Simulation summary

We ran r2SCAN+U on γ′-vanadium pentoxide (metal: Li, start: crystal) and found that its Li capacity of the first reduction step is 147 mAh/g.